compound; symmetry; functional; V/N [Å³ per atom]
K5Br7; #12; r²SCAN+rVV10; 36.0